First-principles data

hybrid DFT (HSE06) gives Ca on Zr's site next to Cl on O's site in monoclinic ZrO2 (P21/c) (charge -2, spin 1/2, on the O site with 3 Zr at a mean 2.09 Å, about C1 symmetry, nucleus: Zr with 6 O at 2.05 to 2.29 Å and 1 Cl at 2.47 Å, with the most spin) (remark: hardly checked against measurements for such a metal; much of the isotropic part may be the PAW potential's error; the isotropic part is numerically unsure by about 3 MHz; the orbital term is left out, and may be large; the isotropic part lacks core polarization) an A(⁹¹Zr) principal value (smallest in magnitude) of 35.8 MHz, a ⁹¹Zr principal hyperfine coupling constant of intermediate magnitude of 55.7 MHz and a largest-magnitude principal value of the ⁹¹Zr hyperfine tensor of 75.6 MHz.

hybrid DFT (HSE06) gives the Al–P complex (Al_Si–P_Si) in zircon (ZrSiO₄) (charge +1, spin 1/2, about Cs symmetry, nucleus: Zr with 8 O at 2.07 to 2.30 Å, 2.23 Å from the atom with the most spin) (remark: the isotropic part is numerically unsure by about 3 MHz; the isotropic part lacks core polarization) an A(⁹¹Zr) principal value (smallest in magnitude) of 7.70 MHz, a ⁹¹Zr principal hyperfine coupling constant of intermediate magnitude of 7.82 MHz and a largest-magnitude principal value of the ⁹¹Zr hyperfine tensor of 9.56 MHz.